Simulation summary

SiO2 (I4/mmm), at 6 GPa by r2SCAN meta-GGA => me* 0.63 mₑ [experimental value: SiO2 (amorphous): electron mass 0.5 m_e (film, tunnelling effective mass, thermally grown thin oxide, Fowler-Nordheim tunnelling)]
HfSnS₄ (hafnium tin sulfide) (P3̄m1) by DFT (PBE) => me* 0.45 mₑ
ordered In₀.₄Ga₀.₄Al₀.₂N (Imm2) by DFT (PBE) => me* 0.13 mₑ
Na2PdC2 (P-3m1), at 5 GPa by optB88-vdW => me* 0.20 mₑ